Simulation summary

hybrid DFT (HSE06) run on LaV3O9 (P21/m) finished: least vertical distance from the electrons' band to the next, near its edge, in HSE06, up to 5 eV = 0.04 eV
DFT (r2SCAN) run on Cd2KGe2 (I4/mmm, No. 139) finished: volume = 24.3 Å³ per atom
HSEsol run on LaSb3Se6 (P21/m, No. 11) finished: formation energy = -0.78 eV per atom
r2SCAN+rVV10 run on BaPt2P3 (P21/c), (001) surface finished: surface energy = 0.98 J/m²
DFT (PBEsol) run on Sc4Bi3Te (Cmmm) finished: magnetic moment = 0.00 μB per atom
r2SCAN+U run on Sr2NiUO6 (P21/c) finished: theoretical least direct gap = 1.71 eV
the study of doping limits (r2SCAN+rVV10, against HSE06's band edges) run on HgMg2Te3 (Cc, No. 9) finished: n-type doping limit below the conduction-band bottom = 0.30 eV, p-type doping limit above the valence-band top = 0.25 eV, higher doping limit = 0.30 eV
HSEsol run on Sr32HfV7N32 (P1) (remark: the magnetic order is undecided) finished: largest atomic moment = 0.03 μB, magnetisation = 0.01 T
DFT (PBEsol) run on L21 AlNi2Sc finished: bulk modulus = 145 GPa
r2SCAN+rVV10 run on (211) ordered ZnGe0.5Si0.5As2 surface (I-4, No. 82) finished: surface energy = 0.95 J/m²
DFT (r2SCAN) run on GaPt3Y4 (Pmm2, No. 25) finished: volume = 22.5 Å³ per atom
r2SCAN+rVV10 run on HgMg2Se3 (Cmc21, No. 36), neutral Mg-site vacancy, in the magnesium-rich limit finished: formation energy = 4.87 eV
r2SCAN+rVV10 run on SmInO3 (Pnma), (121) surface (remark: about 0.6 eV less on a face of like energy; 4f levels left out) finished: semilocal electron affinity = 3.32 eV, semilocal ionisation energy = 6.75 eV
hybrid DFT (HSE06) run on BiBa3NaO6 (R-3c, No. 167) finished: theoretical least direct gap = 3.68 eV, theoretical band gap with spin-orbit coupling = 3.53 eV
r2SCAN+rVV10 run on (10-1) VNa2O3 surface (C2/m, No. 12) finished: semilocal ionisation energy = 3.27 eV, semilocal electron affinity = 2.38 eV
DFT (r2SCAN) run on (103) Al2CuAgS4 surface (I-42m, No. 121) (remark: may be polar) finished: surface energy = 0.62 J/m²
HSE06+D3 run on Pb15CaO16 (Cm, No. 8) finished: theoretical band gap = 3.00 eV
r2SCAN+rVV10 run on ordered CdTe0.8Se0.2 (P3m1, No. 156), interstitial O atom finished: volume that one added O atom takes up = 12.2 Å³, change of the cell's net moment with one O atom added = 0.00 μB
DFT (r2SCAN) run on (001) monoclinic NbAlO4 surface finished: adsorption energy of H on an anion = 0.65 eV
r2SCAN+rVV10, without spin-orbit coupling, at 300 K run on LiGeSbSe3 (P3m1) finished: density-of-states mass of the electrons = 0.41 mₑ, density-of-states mass of the holes = 1.22 mₑ
DFT (r2SCAN) run on V5Al2 (C2/m) finished: magnetic moment = 0.00 μB per atom
DFT (r2SCAN) run on TiIr7N16 (P1) finished: density = 12.16 g/cm³, energy above competing phases = 358 meV/atom, cohesive energy = 5.27 eV/atom, states at Fermi level = 0.17 per eV per atom
r2SCAN+rVV10 run on Ag3BiSe4 (Cm) finished: volume = 23.6 Å³ per atom
DFT (r2SCAN) run on HfBe2 (P6/mmm) finished: density = 8.33 g/cm³, energy above competing phases = 3 meV/atom, cohesive energy = 4.85 eV/atom, states at Fermi level = 0.49 per eV per atom; vs measured: density = 8.322 g/cm³ (X-ray density)
r2SCAN+rVV10 run on TiCa2N2 (P-3m1, No. 164) finished: volume = 15.5 Å³ per atom
the study of doping limits (r2SCAN+rVV10, against HSE06's band edges) run on TlCuHfS3 (Cmcm) finished: n-type doping limit below the conduction-band bottom = 0.37 eV, p-type doping limit above the valence-band top = -0.36 eV
DFT (r2SCAN) run on (10-17) Sc2LiO surface (R-3m, No. 166) finished: work function = 2.96 eV
HSE06+D3 run on InB31N32 (Imm2, No. 44) finished: theoretical band gap with spin-orbit coupling = 5.50 eV, density = 2.58 g/cm³, energy above competing phases = 130 meV/atom
r2SCAN+D4 run on Te2Se (P3m1, No. 156) finished: shear modulus = 14 GPa, Young's modulus = 35 GPa
r2SCAN+U run on NiTeO4 (P21/c) finished: largest atomic moment = 1.71 μB, magnetisation = 0.00 T, lead of parallel spins over the best other order = -16 meV per magnetic atom
DFT (r2SCAN) run on (100) Zn2PN3 surface (Cmc21, No. 36) finished: surface energy = 1.40 J/m²
RPBE run on Cd4Te3Se (Pmm2), (010) surface (remark: relaxed again to a volume 10% larger than its try's) finished: adsorption energy of C by RPBE = 5.66 eV